Calculated properties

compound & system & theory & remark & result \\
\hline
α-cristobalite SiO2(101) surface with 4.9 single silanol groups per nm² & band of the O-H stretch of OH bonded to Si (one mode per cell) at the reacting site after the step O-HfCl3* + NH3 → O-HfCl2(NH2)* + HCl (earlier: HfCl4 binds at O-H and loses Cl as HCl), 1.6 nm² supercell & rev-vdW-DF2 & the product may have lower forms & mean length of the stretching bonds 0.973 Å \\
otherwise H-covered Si(110) & band of the symmetric Si-H stretch of SiH3 bonded to Si (one mode per cell) at the reacting site before the step Si2H5* → SiH* + SiH4(g) (at two bonded surface atoms (Si-Si2H5 and Si-H)), 1.3 nm² cell & r2SCAN+rVV10 & - & mean length of the stretching bonds 1.485 Å; Cartesian force constant between the bond's two atoms (along the bond) 16.6 eV/Å² \\
amorphous Al2O3 with 7.2 OH per nm² & band of the O-H stretch of OH bonded to two Al (the 2nd highest in wavenumber of 3 such; one mode per cell), 1.1 nm² cell & r2SCAN+rVV10 & one small patch, and a learned potential made the glass & mean length of the stretching bonds 0.966 Å; Cartesian force constant between the bond's two atoms (along the bond) 47.2 eV/Å² \\
β-Si3N4(0001) surface terminated with 6.0 NH2 and 6.0 NH per nm² & band of the symmetric N-H stretch of hydrogen-bonded NH2 bonded to Si (one mode per cell) at the reacting site after the step Mo(CO)6 → Mo(CO)5* + CO, 1.5 nm² supercell & rev-vdW-DF2 & the product may have lower forms & mean length of the stretching bonds 1.020 Å \\